HSE06 ΔSCF on r2SCAN+rVV10 geometries gives an N atom (in C6H18HfN3; bonded to 2 C and Hf, and to Hf of the surface; one of 2 alike) of reacted Hf(NMe2)4 (split into C6H18HfN3 (on Hf and O) and C2H7N (with H from the slab, with no bond to the surface)) on surface-hydroxylated m-HfO2(-111) (2.3 OH_t and 2.3 OH_br per nm²) (at a coverage of 0.76/nm²) (remark: not checked against measurements; other products may be lower) a N 1s BE shift from N attached to 2 C and one Hf in TDMAHf vapor of 0.16 eV.
harmonic transition-state theory on optB88-vdW//rev-vdW-DF2 predicts that the reaction CH2* → CH* + H* on W(110) (remark: the same calculation in rev-vdW-DF2 missed its lab check on barriers) has a log10 of the forward rate constant in s⁻¹ at 200 °C of 11.4, a log10 of the forward rate constant in s⁻¹ at 300 °C of 11.7, a log10 of the forward rate constant in s⁻¹ at 400 °C of 11.9 and a log10 of the reverse reaction rate per site in s⁻¹ at unit coverages and 300 °C of 3.7.
RPBE predicts that V_Al on the Al–Sc-terminated L1_2 Al3Sc(100) surface (lowest-energy termination, no surface reconstruction) (remark: not checked against measurements; uses lower magnetic states in which it wasn't relaxed) has an effective formation energy, measured from the perfectly stoichiometric bulk crystal at 300 °C of 1.00 eV.
r2SCAN+rVV10 gives the reaction P=O + NH3 → P(NH2)-OH of one molecule with one P=O bond in BPSG (Si28B6P4O75 model, Si:B:P = 14:3:2) (at one 1.46 Å bond picked for a low product, with the attacked P bonded to 4 O, and the double bond's O to 1 P, in the product) (remark: the glass is a bond-switching model; other bonds change too) a distance from the attacked P to the double bond's O of 3.10 Å, a P(attacked)–N(molecule) distance of 1.61 angstrom, a r(N_mol···H_transferred) of 2.93 angstrom and a distance from the double bond's O to the transferred H of 0.97 Å.
r²SCAN gives As_B in BN (F-43m) (q = +1, spin S = 1/2) an As–N distance to the 3 nearest N neighbors of 1.78 angstrom, a harmonic arsenic–nitrogen stretch constant for the 3 closest nitrogen atoms of 19.2 eV/Å², a separation between arsenic and its 4th closest neighboring nitrogen atom of 1.83 angstrom and an As–N stretching force constant for the 4th nearest N atom of 14.8 eV/Å².
HSE06 on r2SCAN geometries gives an In atom (bonded to 6 O; 2.70 Å from the defect) at interstitial H (charge -1; as a hydroxyl; nearest metals Ga at 2.6 Å, In at 2.7 Å, In at 2.8 Å, In at 2.9 Å and Zn at 2.9 Å) in amorphous In-Ga-Zn oxide (In:Ga:Zn = 1:4:1) (remark: such values missed their lab check, which had only other elements; a learned potential made the glass; metals trap two of the electrons, and in HSE06 such forms are almost never as stable as charge +1; includes a lasting rearrangement of the glass) a C_Q(¹¹⁵In) of -183 MHz.
harmonic transition-state theory on r2SCAN+rVV10//rev-vdW-DF2 gives dissociation of adsorbed SiClF3 into adsorbed SiF3 and an adsorbed Cl atom on Si-terminated IrSi(011) (axes b < a < c) (remark: the same calculation in rev-vdW-DF2 missed its lab check on barriers) a log10 of the forward rate constant in s⁻¹ at 200 °C of 6.4, a log10 of the forward rate constant in s⁻¹ at 300 °C of 7.3, a log10 of the forward rate constant in s⁻¹ at 400 °C of 8.0, a log10 of the reverse reaction rate per site in s⁻¹ at unit coverages and 300 °C of -7.3 and a common logarithm of the reaction probability per molecule striking the surface from the gas at 300 °C of -5.2.
PBEsol on HSE06 geometries predicts that interstitial H (charge +1; 0.8 Å into the amorphous SiO2 from the interface at the C face (000-1) of 4H-SiC; nearest its centre are H at 0.0 Å, O at 1.0 Å and O at 1.5 Å) in a stack of nitrided SiO2 on the (0001) and (000-1) faces of 4H-SiC (remark: atoms' shifts narrowly missed their lab check; one small model of the interface) has an initial-state contribution to the defect-induced O 1s binding-energy shift of an atom 3.3 Å from the defect's center of 0.93 eV, a defect-induced ΔEB(Si 2p) (initial state, one atom 3.3 Å from the defect center, lower of 2 distinct values there) of 0.49 eV and an initial-state Si 2p BE shift due to the defect for the atom with the higher of 2 distinct values 3.3 Å from its center of 0.80 eV.
rev-vdW-DF2 predicts that CH2CC on the Al-terminated (100) surface of RuAl has a net adsorbate charge (Bader partitioning of the electron density) of -2.57 e, a work-function difference between the surface with and without the adsorbate, one adsorbate per 1.07 nm² of 0.55 eV and a highest harmonic vibrational frequency of the adsorbate of 3046 cm-1.
rev-vdW-DF2 predicts that H(ads) on Rh(211) precovered with C5H5 at 2.2 groups/nm² (simulation cell of 1.78 nm² in the surface plane) has a shortest H-Rh distance (adsorbate H, surface Rh) of 1.75 angstrom.
r2SCAN-D4//ωB97X-D3(BJ) predicts that the gas-phase dissociative electron attachment e⁻ + MoCl5(SMe2) → MoCl4(SMe2) + Cl⁻ (remark: not checked against measurements) has a 0 K thermochemical threshold energy of -1.57 eV.
ωB97M-V//r2SCAN+rVV10 gives the reaction ZrBr2* + 2 F* → Zr vacancy + ZrF2Br2(g) at a top Zr atom (originally bonded to already come out onto the surface, 6.4 Å from its site, and has 6 F) on F-terminated m-ZrO2(-111) (18.0 F nm⁻²) (reconstructed surface, 1.33 nm² cell) (remark: not checked against measurements; the surface has many rebuilt forms, and lower ones may exist; the surface is metastable, as it has a lower form) a desorption energy (E_des) of the etch product of 2.48 eV.
r2SCAN+rVV10//rev-vdW-DF2 predicts that Cl adlayer on PtSi(011) with Si termination, indexed with b < a < c (simulation cell of 1.58 nm² in the surface plane) (remark: not checked against measurements) has an E_f per adsorbate at 7.6 nm⁻² (average, referenced to Cl2(g)) of -2.19 eV.
r2SCAN ΔSCF on r2SCAN+rVV10 geometries predicts that a C atom (in CH3; bonded to 3 H, and to Ir of the surface) of the adsorbed product of the step NMe2* → NMe* + CH3* (earlier: NMe2 is adsorbed alone) on bare Ir(111) surface (at a coverage of 0.98/nm²) (remark: its lab check passed, but had no case like this; the product may have lower forms) has a C 1s core-electron binding energy (CEBE) from EF on a scale anchored to one measured line of 282.71 eV.
CCSD(T)//ωB97X-D3(BJ) gives the gas-phase ion-pair dissociation e⁻ + NH2Cl → NH2⁺ + Cl⁻ + e⁻ (remark: not checked against measurements) a 0 K thermochemical threshold energy of 10.12 eV.
PBEsol ΔSCF on r2SCAN+rVV10 geometries gives a C atom (in a molecule with no bond to the surface; bonded to 3 H and Si; one of 2 alike) of intact adsorbed SiMe2(NMe2)2 on α-cristobalite SiO2(101) with 4.9 single silanols per nm² (coverage 0.61 per nm²) (remark: not checked against measurements) a ΔBE(C 1s) relative to C bonded to 3 H and 1 Si in Me2Si(NMe2)2(g) of 0.43 eV.
HSE06 on r2SCAN geometries gives an O atom (bonded to 3 In and 1 Zn at 1.99 to 2.26 Å) in amorphous oxide with a metal composition of In:Ga:Zn = 5:1:6 (non-defective cell, melt-quench realization 2) (remark: such values missed their lab check; a learned potential made the glass) a C_Q (e²qQ/h) of ¹⁷O of 3.35 MHz.
RPBE//rev-vdW-DF2 gives the reaction HBr* → Br* + H* on Mo/N-terminated β-Mo2N(001) (remark: the saddle is mainly another motion than the bond's breaking) a barrier height from the adsorbed reactant to the transition state of 0.05 eV and an energy of the activated complex relative to the reactant in the gas phase of 0.00 eV.
binary-encounter-Bethe (BEB) theory on Hartree-Fock orbitals with an ωB97M-V threshold predicts that gaseous PbH (name: lead monohydride) (remark: not checked against measurements; too low, as an outer core shell is left out) has a total electron impact ionisation cross-section at 50 eV of 5.75 Å², a total electron impact ionisation cross-section at 70 eV of 5.35 Å², a total electron impact ionisation cross-section at 100 eV of 4.67 Å², a total electron impact ionisation cross-section at 200 eV of 3.20 Å², a total electron impact ionisation cross-section at 500 eV of 1.68 Å² and a total electron impact ionisation cross-section at 1000 eV of 0.972 Å².
r2SCAN+rVV10 predicts that the short-circuited Ag(111)/Pca2_1-Hf0.5Zr0.5O2(001)/Ag(111) heterostructure (8 cation planes thick, ordered alloy, fcc Ag strained to fit the film, abrupt single-domain model, polarization counted from cubic fluorite, at the interface that the polarization points away from) (remark: not checked against measurements) has an areal number density of film O to electrode Ag contacts of 13.9 per nm², a shortest contact distance between film O and electrode Ag atoms of 2.17 angstrom, an interatomic distance averaged over O(film)···Ag(electrode) contacts of 2.34 angstrom, an areal number density of film Zr to electrode Ag contacts of 7.6 per nm², a shortest contact distance between film Zr and electrode Ag atoms of 3.41 angstrom and an interatomic distance averaged over Zr(film)···Ag(electrode) contacts of 3.61 angstrom.
DD-PBE0 on HSE06 geometries gives V_C–Mg_Si in 4H-SiC (4H polytype, charge +1, spin 1/2, on the hexagonal site of Si and the quasi-cubic site of C, about C1 symmetry, nucleus: C with 4 Si at 1.88 to 1.89 Å, 2.91 Å from the atom with the most spin, the highest in isotropic coupling's size of 3 such) an isotropic ¹³C hyperfine coupling constant of 11.3 MHz, a dipolar ¹³C hyperfine coupling constant T (A∥ = a_iso + 2T) of 6.03 MHz and a Voronoi spin population of the atom of 0.054 electrons.
transition-state theory on rev-vdW-DF2//r2SCAN+rVV10 gives the reaction [C5H7O2]* + MoF6 → F* + [C5H7O2]MoF5* at a full inhibitor layer of acetylacetone (enol) (bound by Hacac → C5H7O2* + ½ H2; 3.4 per nm²) on clean TiN(100) (1.78 nm² supercell, gas pressure 10 Pa) (remark: not checked against measurements; each molecule is taken to wait as the bound ion; from a constrained structure, not a true saddle; its electronic state is in doubt; the adsorbed precursor is ionized, so this holds only at about one per cell; with estimated vibrations) a log10 of the rate constant from the adsorbed state in s⁻¹ at 400 °C of -12.4.
ωB97M-V//ωB97X-D3(BJ) predicts that the gas-phase dissociative ionization e⁻ + GeMe3(OSiMe3) → GeMe2(OSiMe3) + CH3⁺ + 2 e⁻ (remark: not checked against measurements) has a 0 K thermochemical threshold energy of 13.18 eV.
r2SCAN on r2SCAN+rVV10 geometries predicts that a surface N atom (bonded to 2 Si, and to S of the adsorbate; 0.2 Å below the adsorbate-free surface's top heavy atom) beside reacted EtSH (split into C2H5S (on N and Si) and H (on Si)) on bare (0001)-oriented β-Si3N4 surface (at a coverage of 0.67/nm²) (remark: the surface is metastable, as it has a lower form; other products may be lower) has an initial-state Bader charge of N (no core hole) of -1.89 e and a q_Bader(N) with the core hole (hole charge included) of -1.52 e.
r²SCAN gives an In atom (bonded to 5 O; 3.33 Å from the defect) at interstitial H (charge -1; as a hydroxyl; nearest metals Zn at 2.4 Å, In at 2.5 Å, Zn at 2.5 Å, Zn at 2.9 Å and Ga at 3.1 Å) in reduced-density amorphous InGaZnO4 (ρ = 4.75 g cm⁻³) (remark: not checked against measurements; a learned potential made the glass; metals trap two of the electrons, and in HSE06 such forms are almost never as stable as charge +1; without the cell's charged background, about 0.2 eV higher per unit of positive charge; with the core hole its sign may differ) an initial-state In 1s core-level binding energy shift relative to the In average in the defect-free film of -0.04 eV and a defect-induced initial-state shift in the In 1s binding energy of the same atom of -0.02 eV.
HSE06 ΔSCF gives a Si atom (bonded to 3 O at 1.64 to 1.65 Å and 1 Si at 2.42 Å; 1.5 Å from the defect's centre; 1.3 Å into the amorphous SiO2 from the interface) at an O vacancy (charge 0; 2.6 Å into the amorphous SiO2 from the interface) in a stack of SiO2 on Si(001) under 1.5% biaxial tension (remark: atoms' shifts narrowly missed their lab check; one small model of the interface; the frozen core made Si's shifts 12% too large in test molecules; includes this model's interface dipole) a binding-energy shift of the Si 2p photoemission line from its mean position in the defect-free Si interior of 3.12 eV.
r²SCAN gives amorphous Ga–Zn mixed oxide, Ga:Zn = 1:5 in at.% (remark: a learned potential made the glass) a 4-fold coordinated Ga fraction of 92 % and a 5-fold coordinated Ga fraction of 8 %.
r2SCAN+rVV10+SOC predicts that N_Se in free-standing puckered monolayer SnSe (remark: one charge is never the lowest in HSE06 (negative U); such values missed their lab check) has an E(0/1+) - E_VBM of 0.09 eV, an E_CBM - E(0/1+) of 1.21 eV, a position of the +1/0 defect transition level relative to E_vac of -4.55 eV, an E(1-/0) - E_VBM of 0.26 eV, an E_CBM - E(1-/0) of 1.05 eV and a position of the 0/-1 defect transition level relative to E_vac of -4.39 eV.
r2SCAN+rVV10 gives In-for-Te substitution in a freestanding 2H-phase MoTe2 monolayer (remark: not checked against measurements) an E_f^0 referenced to solid indium and solid tellurium of 2.38 eV.
ωB97M-V//ωB97X-D3(BJ) predicts that the gas-phase ion-pair dissociation e⁻ + MoHF → MoH⁺ + F⁻ + e⁻ (remark: not checked against measurements) has a 0 K thermochemical threshold energy of 9.24 eV.
r2SCAN with semicore states gives an O atom (bonded to 1 In and 2 Ga at 1.82 to 2.10 Å) in amorphous oxide of In and Ga in the atomic ratio 1:1 (non-defective cell, melt-quench realization 4) (remark: such values missed their lab check; a learned potential made the glass) a C_Q (e²qQ/h) of ¹⁷O of 5.72 MHz.
r²SCAN gives an In atom (bonded to 5 O; 3.91 Å from the defect) at an O vacancy (charge 0; the missing O was bonded to 1 In, 1 Ga and 1 Zn; nearest metals Ga at 1.4 Å, Zn at 1.5 Å, In at 2.8 Å, Ga at 3.3 Å and Zn at 3.5 Å) in amorphous oxide with a metal composition of In:Ga:Zn = 1:1:4 (remark: such values missed their lab check, which had only other elements; a learned potential made the glass; the sign means little, as η is near 1) a C_Q(¹¹⁵In) of 141 MHz and a quadrupole asymmetry parameter η of 0.95.